BaSr3SeTe3 [Amm2, orthorhombic] / r2SCAN / hole effective mass (harmonic mean over directions): 0.424 m0 / GH: 22.36 GPa / modulus of elasticity (Hill average): 55.48 GPa / mixing energy relative to Ba4SeTe3 and Sr4SeTe3 in the Cmmm structure: 5.893 meV/atom / Poisson's ratio from the Hill-averaged bulk and shear moduli: 0.241 / longitudinal wave velocity of the polycrystalline aggregate: 3.707 km/s
Sc2GeSe4 [R3m, rhombohedral], neutral germanium antisite on the selenium site (GeSe) (site 2 of 4), 28-atom supercell, referenced to the pure elements / HSE06 (remark: doubtful: it includes the strain energy of another functional's geometry) / defect formation enthalpy ΔHf: 4.84 eV
CaPtAl, (100) film, about 7 Å thick, with Sn for the outermost Al / r2SCAN / electronic density of states near the Fermi level (within about 0.2 eV): 0.446 states/eV per atom
(11-20)-oriented W2Al surface [P-3m1, trigonal], 11.1 Å thin film / r2SCAN / surface energy σ: 2.66 J m⁻²
Ca6TiO8 [Fm-3m], neutral O vacancy (6-fold site), 30-atom cell / HSE06 / calculated maximum bandgap in the neighbourhood of the Fermi energy: 3.255 eV / calculated HOMO-LUMO gap: 1.499 eV
(100)-oriented LaPdGa2Si surface [Imm2, orthorhombic], 12.5 Å thin film / r2SCAN+SOC / electronic density of states near the Fermi level (within about 0.2 eV): 0.368 states/eV per atom
(001)-oriented Rb2TlBr3 surface [Immm, orthorhombic], 21.5 Å thin film / r2SCAN / calculated electronic band gap: 4.03 eV
Rh2PtCuAl8 [C222, orthorhombic], neutral copper antisite on the platinum site (CuPt), 48-atom supercell / r2SCAN+rVV10 / electronic density of states near the Fermi level (within about 0.4 eV): 0.379 states/eV per atom